First-principles data

| Crystal | Space group | Method | Crystallographic density Dx [g/cm^3] | ΔE vs. competing phases [meV/atom] | Cohesive energy per atom [eV/atom] | D(EF) [per eV per atom] |
|---|---|---|---|---|---|---|
| ZnBaSb | P-62m, #189 | r²SCAN | 5.70 | 286 | 2.65 | 0.39 |